DFT results

SCAN0 gives the Mg_Be defect in BeCdSe2 (space group I-42d) (1 in 8) a computed widest gap near the Fermi level of 3.586 eV and a computed gap between filled and empty levels of 3.586 eV.
DFT (PBEsol) predicts that the (010) surface of Ir3B2 (space group Fdd2) (12.0 Å film) has a work function of 5.25 eV.
HSE06 hybrid DFT predicts that Y5PdCu4 (110) (space group P4/mmm) (4.9 Å film) (remark: doubtful) has a density of states within about 0.2 eV of the Fermi level of 0.766 states/eV per atom.
OFR2 gives SrPd2Al (space group P63/mmc) a density of states within about 0.4 eV of the Fermi level of 0.436 states/eV per atom.
r²SCAN+rVV10 gives the neutral V_S defect (site 3 of 7) in W3SnS7Se (space group P3m1) (36-atom cell) (remark: doubtful: the cells may differ in a second way, such as a distortion that only some of them made, so their differences needn't come from the stated change) a density of states within about 0.4 eV of the Fermi level of 0.031 states/eV per atom.
HSE06 hybrid DFT predicts that Ba4CuZn (101) (space group P4/mmm) (11.5 Å film) (remark: doubtful: it includes the strain energy of another functional's geometry) has a surface energy of 0.43 J/m².
DFT (PBEsol) predicts that ErAg2In (110) (space group Fm-3m) (4.9 Å film) has a work function of 3.32 eV.
DFT-LDA gives ScNbCo2 (space group P4/mmm) a density of states within about 0.2 eV of the Fermi level of 1.213 states/eV per atom, a mean Fermi velocity of 2.813 10⁵ m/s and a largest spin moment on one atom of 0.000 μB.